DFT results

InCrS3 (P21/m) by r2SCAN+rVV10 => energy of formation -0.84 eV/atom
K2Ac2US6 (C2/m) by r2SCAN+rVV10 => field gradient Vzz (K) -1.08 ×10²¹ V/m², field gradient's asymmetry (K) 0.10, quadrupole coupling size (K) 1.57 MHz, highest NQR line (K) 0.787 MHz, field gradient Vzz (Ac) 19.5 ×10²¹ V/m², field gradient's asymmetry (Ac) 0.16